Computed values

SrCaRu2O6 [Amm2] by TPSS => calculated bandgap 0.0 eV